First-principles data

isolated Na⁰–Cs⁰ atom pair, lowest-lying state found, unrestricted orbitals by scalar-relativistic r2SCAN -> spin-squared expectation value ⟨S²⟩ at 2 Å 0.00, spin-squared expectation value ⟨S²⟩ at 2.2 Å 0.00, spin-squared expectation value ⟨S²⟩ at 2.4 Å 0.00, spin-squared expectation value ⟨S²⟩ at 2.6 Å 0.00, spin-squared expectation value ⟨S²⟩ at 2.8 Å 0.00, spin-squared expectation value ⟨S²⟩ at 3 Å 0.00